First-principles data

With r²SCAN, we obtain for Ac2Si2S7 (space group P-1) a mass density of 4.57 g/cm³ and an E_coh of 5.01 eV atom⁻¹. Calculations on Cu1 In1 S3 Zr1 (space group Cmcm) with r²SCAN yield a mass density of 4.79 g/cm³, a decomposition energy (negative if stable) of 25 meV per atom and an E_coh of 4.59 eV atom⁻¹. With r²SCAN, we obtain for Ag1 O3 Sr2 (space group Immm) a mass density of 5.85 g/cm³, a decomposition energy (negative if stable) of -10 meV per atom, an E_coh of 4.61 eV atom⁻¹ and a total density of states (TDOS) at EF of 0.10 per eV per atom. With r²SCAN, we obtain for N2 Sc1 Ti1 (space group P6₃/mmc) a mass density of 4.85 g/cm³, a decomposition energy (negative if stable) of 97 meV per atom, an E_coh of 6.53 eV atom⁻¹ and a total density of states (TDOS) at EF of 0.28 per eV per atom.